First-principles data

NbRuCu [I4mm, no. 107] by HSE06 hybrid DFT (remark: doubtful: it includes the strain energy of another functional's geometry) => energy of formation -0.20 eV/atom
CaRhO6Br [P312] by r2SCAN meta-GGA => density 4.749 g/cm³, mean distance to the nearest neighbour 1.938 Å, lattice constant a 5.068 Å, lattice constant c 5.013 Å, mean distance from the Ca site to its 6 nearest neighbours 2.361 Å
FePb [P6/mmm, no. 191], ferromagnetic alignment by r2SCAN meta-GGA => density of states within about 0.2 eV of the Fermi level 0.539 states/eV per atom, spin polarisation near the Fermi level -28.04 %, largest spin moment on one atom 2.845 μB
double perovskite cesium sodium indium chloride by PET-OMat-S (machine-learned potential) => longitudinal speed of sound in a polycrystal 3.117 km/s, transverse speed of sound in a polycrystal 1.776 km/s, elastic Debye temperature 186.9 K
Sc2Rh4SnGe [P4/nmm, no. 129] by DFT (PBEsol) => elastic constant C44 87.26 GPa, Poisson's ratio (Hill average) 0.314, longitudinal speed of sound in a polycrystal 5.519 km/s, transverse speed of sound in a polycrystal 2.875 km/s, elastic Debye temperature 385.4 K
AsSnPS6 [R3, no. 146] by r2SCAN meta-GGA => energy of formation -0.07 eV/atom
RbKCdO2 [I4mm], +1.5% biaxial strain in the (001) plane by HSE06 hybrid DFT => strain normal to the (001) plane -0.730 %
Cr3WB4 [Pc, no. 7], ε_biax = -1.2% in the (001) plane by PET-OMAD-S (machine-learned potential) => volume 8.6 Å³/atom